* Sc₂Ge₂Te₅ (space group Cm): r2SCAN+rVV10 density 5.63 g cm⁻³, E_hull (compound itself excluded from the hull) 26 meV per atom, Fermi-level density of states 0.05 per eV per atom
* CsRbCu4F12 (space group I-4m2): r2SCAN+rVV10 density 4.50 g cm⁻³, E_hull (compound itself excluded from the hull) 1 meV per atom, cohesion energy 3.76 eV atom⁻¹